gaseous WF5(NiPr2), name: (diisopropylamido)pentafluorotungsten by binary-encounter-Bethe (BEB) theory on Hartree-Fock orbitals with an ωB97M-V threshold (remark: not checked against measurements) => total ionization cross section at an incident electron energy of 70 eV 22.8 Å², total ionization cross section at an incident electron energy of 100 eV 23.5 Å², total ionization cross section at an incident electron energy of 200 eV 20.3 Å², total ionization cross section at an incident electron energy of 500 eV 12.7 Å², total ionization cross section at an incident electron energy of 1000 eV 7.95 Å²
Al–As bond oxidation in Al(OH)2(H2O)-AsH2 (AlAs cluster model) by aqueous Br2, extra explicit H2O: 3, etchant: 1 mol/L, path: alternative to lowest found, mechanism: multistep oxidation by ωB97M-V/SMD//B3LYP-D4 (remark: this method missed its lab check; rough, as a constrained structure stands in for a saddle; the metal has fewer neighbors than in many solids, so may react far more easily than its film; the metal may hold too few waters; ωB97M-V's barriers on metals are below measured ones) => free energy of activation ΔG_act (25 °C, max. rise from reactants or any prior minimum) 4.7 kJ mol⁻¹